First-principles data

According to HSE06 on r2SCAN geometries, a Ga atom (bonded to 4 O; 2.92 Å from the defect) at an O vacancy holding one H (charge -1; as H on metal; the missing O was bonded to 3 Ga; nearest metals Ga at 1.8 Å, Ga at 1.8 Å, Ga at 2.0 Å, Ga at 3.3 Å and Ga at 3.6 Å) in amorphous In-Ga-O with In:Ga = 1:5 (remark: such values missed their lab check; a learned potential made the glass; metals trap two of the electrons, and in HSE06 such forms are almost never as stable as charge +1) has a C_Q (e²qQ/h) of ⁷¹Ga of -26.6 MHz.

At the r²SCAN level, a Ga atom (bonded to 4 O; 3.70 Å from the defect) at two interstitial H from a split H2 (charge 0; as one H on metal and a hydroxyl; the metals nearest to either H are Ga at 1.6 Å, Ga at 2.4 Å, Ga at 2.5 Å, Zn at 2.8 Å and Ga at 3.0 Å) in amorphous Ga-Zn-O with Ga:Zn = 5:1 (remark: such values missed their lab check; a learned potential made the glass) shows a C_Q (e²qQ/h) of ⁷¹Ga of 23.7 MHz and an asymmetry parameter of the nuclear quadrupole interaction of 0.79.

At the r²SCAN level, a Ga atom (bonded to 4 O; 3.87 Å from the defect) at an O vacancy holding two H (charge 0; as two H on metals; the missing O was bonded to 2 Ga and 1 Zn; nearest metals Ga at 1.8 Å, Zn at 2.0 Å, Zn at 3.0 Å, Zn at 3.1 Å and Ga at 3.2 Å) in amorphous Ga-Zn oxide (Ga:Zn = 1:1) (remark: such values missed their lab check; a learned potential made the glass; includes a lasting rearrangement of the glass) shows a C_Q (e²qQ/h) of ⁷¹Ga of 12.8 MHz and an asymmetry parameter of the nuclear quadrupole interaction of 0.74.

At the HSE06 on r2SCAN geometries level, a Ga atom (bonded to 4 O; 3.99 Å from the defect) at interstitial H (charge -1; as H on metal; nearest metals Zn at 1.7 Å, Ga at 1.9 Å, Ga at 2.8 Å, In at 2.8 Å and Zn at 2.9 Å) in a-InGaZnO (In:Ga:Zn = 1:3:6) (remark: such values missed their lab check; a learned potential made the glass; usually not the lowest form at this charge) shows a C_Q (e²qQ/h) of ⁷¹Ga of 9.8 MHz.

At the LAK on r2SCAN geometries level, a Ga atom (bonded to 5 O; 3.10 Å from the defect) at an O vacancy holding two H (charge +2; as one H on metal and a hydroxyl; the missing O was bonded to 1 In and 2 Ga; nearest metals Ga at 1.9 Å, In at 1.9 Å, Ga at 3.1 Å, Ga at 3.2 Å and Ga at 3.6 Å) in a-InGaZnO (In:Ga:Zn = 2:3:1) (remark: such values missed their lab check; a learned potential made the glass; includes a lasting rearrangement of the glass) shows a C_Q (e²qQ/h) of ⁷¹Ga of 15.1 MHz.

At the LAK on r2SCAN geometries level, a Ga atom (bonded to 5 O; 2.60 Å from the defect) at interstitial H (charge +1; as a hydroxyl; nearest metals Ga at 2.3 Å, Ga at 2.4 Å, Ga at 2.6 Å, Zn at 2.6 Å and Zn at 3.0 Å) in amorphous Ga-Zn oxide (Ga:Zn = 2:1) (remark: such values missed their lab check; a learned potential made the glass) shows a C_Q (e²qQ/h) of ⁷¹Ga of -24.0 MHz.

According to HSE06 on r2SCAN geometries, a Ga atom (bonded to 4 O; 3.96 Å from the defect) at interstitial H (charge -1; as H on metal; nearest metals Zn at 1.6 Å, Ga at 1.7 Å, Zn at 3.0 Å, Ga at 3.2 Å and In at 3.3 Å) in a-InGaZnO4 obtained at a quenching rate of 3 K ps⁻¹ (remark: such values missed their lab check; a learned potential made the glass; usually not the lowest form at this charge) has a C_Q (e²qQ/h) of ⁷¹Ga of 13.5 MHz.

According to HSE06 on r2SCAN geometries, a Ga atom (bonded to 5 O; to 4 O without the defect; 3.34 Å from the defect) at an O vacancy (charge 0; the missing O was bonded to 1 In and 2 Ga; nearest metals In at 1.2 Å, Ga at 1.6 Å, Ga at 3.2 Å, Ga at 3.3 Å and Ga at 3.4 Å) in a-InGaZnO (In:Ga:Zn = 1:4:1) (remark: such values missed their lab check; a learned potential made the glass; includes a lasting rearrangement of the glass) has a C_Q (e²qQ/h) of ⁷¹Ga of 19.2 MHz.

According to LAK on r2SCAN geometries, a Ga atom (bonded to 4 O; 3.63 Å from the defect) at an O vacancy holding one H (charge +1; as H on metal; the missing O was bonded to 1 In and 2 Ga; nearest metals Ga at 1.9 Å, In at 2.3 Å, Ga at 2.5 Å, Ga at 2.8 Å and Ga at 3.5 Å) in amorphous In-Ga-O with In:Ga = 1:2 (remark: such values missed their lab check; a learned potential made the glass) has a C_Q (e²qQ/h) of ⁷¹Ga of -16.8 MHz.